Computed values

PBEsol predicts that TiNbN$_2$ (space group P4/mmm) (-0.8% biaxial strain in the (001) plane) has a volume of 9.8 Å³/atom.
r2SCAN gives a sheet of As$_2$Te$_3$ (+4.8% biaxial strain in its plane) an electron affinity of 4.79 eV.